First-principles data

Compound, Symmetry, System, Method, Result
PtSnSe4, -, "two-dimensional crystal, -3% biaxial strain in its plane", GGA-PBE, energy relative to the unstrained structure 20.45 meV per atom; mean normal membrane stress (tension positive) -2.736 N/m
WSe2, -, "sheet, on the lattice of WS2", GGA-PBE, EA 3.39 eV
Al3GaP3As, R3m, -, B3LYP, computed minimum direct energy gap 3.092 eV
NaNd4Fe10As10, I4/m, -, GGA-PBE, lattice parameter a 8.928 Å; c-axis length 10.44 Å